First-principles data

r2SCAN+rVV10 predicts that a surface Mo atom (bonded to 10 Mo, and to N of the adsorbate; 0.1 Å above the adsorbate-free surface's top heavy atom; one of 3 alike) beside reacted Ta(NMe2)5 (split into C8H24N4Ta (on Mo) and C2H6N (on Mo)) on clean Mo(110) (coverage 0.89 per nm²) (remark: other products may be lower) has a shortest bond length Mo-Mo of 2.70 Å, a longest bond length Mo-Mo of 3.18 Å and a bond length Mo-N (to the adsorbate) of 2.27 Å.